Calculated properties

## tetragonal ScZrZn2 [P4/mmm, #123]
DFT (r2SCAN) results
saturation magnetisation μ_0M_s: 0.071 T
degree of spin polarisation at the Fermi energy: -39 %

## monoclinic KCu2MnCl6 [C2/c, #15]
r2SCAN+U+rVV10 results
saturation magnetisation μ_0M_s: 0.19 T
degree of spin polarisation at the Fermi energy: 100 %

## monoclinic AgMn5I12 [C2/m, #12]
r2SCAN+U+rVV10 results
saturation magnetisation μ_0M_s: 0.46 T
degree of spin polarisation at the Fermi energy: 99 %

## monoclinic K3GdF6 [P21/c, #14]
DFT (r2SCAN) results
saturation magnetisation μ_0M_s: 0.43 T

## cubic ZrMnNi4 [F-43m, #216]
DFT (r2SCAN) results
saturation magnetisation μ_0M_s: 0.78 T
degree of spin polarisation at the Fermi energy: -44 %

## tetragonal Ni3IrGa4 [I4/mmm, #139]
DFT (r2SCAN) results
saturation magnetisation μ_0M_s: 0.048 T
degree of spin polarisation at the Fermi energy: -1 %

## tetragonal MnNi12Si3 [P4/mmm, #123]
DFT (r2SCAN) results
saturation magnetisation μ_0M_s: 0.48 T
degree of spin polarisation at the Fermi energy: -51 %

## orthorhombic La2YRh [Pnma, #62]
DFT (r2SCAN) results
saturation magnetisation μ_0M_s: 0.051 T
degree of spin polarisation at the Fermi energy: 1 %

## monoclinic Ag3ReI2Br6 [C2/m, #12]
r2SCAN+rVV10 results
saturation magnetisation μ_0M_s: 0.068 T
degree of spin polarisation at the Fermi energy: 97 %

## tetragonal Sc2TiNi9 [P4/mmm, #123]
DFT (r2SCAN) results
saturation magnetisation μ_0M_s: 0.092 T
degree of spin polarisation at the Fermi energy: -82 %

## triclinic C26H34N8NiO6S2 [P-1, #2]
r2SCAN+rVV10 results
saturation magnetisation μ_0M_s: 0.032 T

## monoclinic Tl2Mn2TiTe6 [C2/m, #12]
r2SCAN+rVV10 results
saturation magnetisation μ_0M_s: 0.29 T
degree of spin polarisation at the Fermi energy: 82 %